Calculated properties

amorphous gallium zinc oxide with an atomic Ga:Zn ratio of 1:5, O atom (bonded to 4 Zn; 3.19 Å from the defect) at interstitial H (charge -1; as a hydroxyl; nearest metals Zn at 2.5 Å, Zn at 2.5 Å, Zn at 2.6 Å, Zn at 2.6 Å and Zn at 2.9 Å) by LAK on r²SCAN geometries (remark: such values missed their lab check; a learned potential made the glass; it may ionize in a larger cell; metals trap two of the electrons, and in HSE06 such forms are almost never as stable as charge +1; includes a lasting rearrangement of the glass) -> ¹⁷O NMR quadrupolar coupling parameter C_Q -1.48 MHz
phosphorus at the coincidence-lattice interface between Cu(111) and the N-terminated (0001̄) face of wurtzite-structure AlN, substituting for Cu 3.0 Å from the interface plane, one solute atom per 0.72 nm², matched at 13:9 surface cells, rotated by 13.9°, AlN strained by -2.2% and -2.2% by r2SCAN meta-GGA (remark: not checked against measurements; an idealized interface, with no sites tried inside the AlN; the cell's two interfaces act on each other across the thin layer) -> solute binding energy relative to a substitutional site in bulk Cu, negative if bound -0.53 eV
α-cristobalite SiO₂(101) surface with a single-silanol density of 4.9 nm⁻², reaction O-Cu(dmap)* + HCOOH → O-Cu(O2CH)* + Hdmap (co-reactant's ligand exchange; following O-H* + Cu(dmap)2 → O-Cu(dmap)* + Hdmap; the grafted Cu is bonded to one O and one OH of the surface; dmap = 1-dimethylamino-2-propoxo), 1.63 nm² cell by HSE06-D3(BJ)//r²SCAN+rVV10 (remark: not checked against measurements; the reference surface relaxed to a lower form) -> adsorption energy prior to reaction, negative for binding -0.89 eV, reaction energy from separated reactants to separated products, best site found 0.80 eV
amorphous indium gallium oxide with an atomic In:Ga ratio of 2:1, O atom (bonded to 2 In and 2 Ga; 3.15 Å from the defect) at an O vacancy holding one H (charge +1; as H on metal; the missing O was bonded to 4 In; nearest metals In at 2.1 Å, In at 2.1 Å, In at 2.4 Å, In at 2.5 Å and Ga at 3.4 Å) by HSE06 on r²SCAN geometries (remark: such values missed their lab check; a learned potential made the glass) -> ¹⁷O NMR quadrupolar coupling parameter C_Q 2.13 MHz